DFT results

[rev-vdW-DF2//r2SCAN+rVV10] Si₃H₈ on α-cristobalite SiO₂(101) with 4.9 single silanols per nm², associative (non-dissociative) adsorption at 0.61 nm⁻² (remark: the same calculation in r2SCAN+rVV10 missed its lab check): adsorption energy (negative if bound) = -0.43 eV